At the r2SCAN+U level, Ba₂Nd₂Cu₂Ti₂O₁₁ (P4/mmm, tetragonal) shows a maximum atomic-sphere spin moment excluding 4f moments of 0.59 Bohr magnetons. According to r2SCAN+rVV10, Ba₂Pd₃AuBi₄ (P4̄m2, tetragonal) has a bare intraband plasma frequency ħω_p of 3.94 eV, a lowest unscreened intraband plasma energy over electric-field directions of 2.76 eV, an energy of the lowest plasmon mode of 10.88 eV, a −ε_1/ε_2 at 633 nm of 0.18, a total solar absorptance of an opaque surface of 43 % and a visible light transmission (VLT) through a 10 nm film of 40 %. At the r2SCAN+U level, Ba₂Fe₂As₄O₁₁ (I4/mcm, tetragonal) shows an average volume per atom of 16.1 Å³/atom. According to HSE, AgMg₂PuO₆ (R3, rhombohedral) has a calculated E_g (direct) of 2.01 eV.